First-principles data

bare AlN(10-10), F atom (bonded to Al of the surface) of reacted CF2 (split into CF (on Al and N) and F (on Al)), coverage 1.08 per nm²
functional: r²SCAN on r²SCAN+rVV10 geometries
remark: other products may be lower
ground-state q_Bader(F): -0.87 e
final-state Bader charge of F, including the core-hole charge: -0.01 e
gain in QTAIM electron population of the adsorbate due to the core hole (exaggerates the charge transfer): 0.11